Calculated properties

Within the Wannier-Mott model (on r2SCAN's masses and permittivity), I-copper tungsten sulfide is found to have a Wannier exciton Bohr radius a$_{X}$ of 4.2 angstrom and a Wannier-Mott exciton binding energy of 0.306 eV.
LiScAl$_{2}$ (Fm$\bar{3}$m, No. 225) was studied in DFT-r2SCAN, where its cell volume per atom equals 18 Å³ per atom.
PrRh2Hg2Tl5 (Amm2) was studied in r2SCAN+rVV10 (remark: 4f levels left out), where its computed band-gap energy equals 0.0 eV.
HfPdAu$_{2}$ (Pmn2$_{1}$, No. 31) was studied in DFT-r2SCAN, where its net spin moment equals 0.0 μB per atom.
Within DFT-PBE, LuSeF (Cmcm, No. 63) is found to have a cell volume per atom of 21 Å³ per atom.
Within DFT-r2SCAN, Hg$_{3}$Tl$_{7}$ (P6$_{3}$mc, No. 186) is found to have an enthalpy of formation of 0.0 eV atom⁻¹.
tetragonal calcium wolframate was studied in DFT-r2SCAN, where its effective hole mass m$_{h}$* along the direction of largest mass equals 18.61 m_e, its energy separation to the next band at the valence band maximum equals 0.00 eV, its minimum CB to CB+1 separation ΔE$_{min}$ around the CBM equals 0.16 eV, its minimum energy spacing between the highest and second-highest valence bands near the band edge equals 0.00 eV, its absolute CBM offset between spin channels equals 0.00 eV and its energy separation between the VBM and the opposite-spin valence band edge equals 0.00 eV.
BaBiO2I (Cmcm) was studied in r2SCAN, fully quasi-harmonic, where its α$_{V}$/3 at 300 K (r2SCAN, full QHA) equals 19.5 10⁻⁶/K.